Crystal; Space group; Case; Method; Surface energy σ [J/m²]
monoclinic Ag1 Au1 Ni2; C2/m; (010)-oriented surface, 6.9 Å thick layer; PET-OMat-S (machine-learned potential); 1.2